Simulation summary

optPBE-vdW gives La₄Rh₄InPb (space group C2/m) a formation enthalpy of -0.70 eV per atom.
LDA predicts that CoPd₂IrGe₈ (space group C2) (remark: doubtful: it includes the strain energy of another functional's geometry) has a formation enthalpy of -0.23 eV per atom.
HSE06 predicts that CaLaGaSn (space group Amm2) has a formation enthalpy of -0.74 eV per atom.
PBEsol predicts that HfTaGaC (space group P-3m1) has a formation enthalpy of -0.70 eV per atom.
r2SCAN gives In₃Se (space group R3̄m) a formation enthalpy of -0.28 eV per atom.
rMS-RPBEl gives CrB3 (space group R-3m) a formation enthalpy of -0.22 eV per atom.
PBEsol predicts that LuWO4 (space group I41/a) has a formation enthalpy of -2.67 eV per atom.
r2SCAN predicts that Mo₄CoNi₃Si₄ (space group Pm) has a formation enthalpy of -0.46 eV per atom.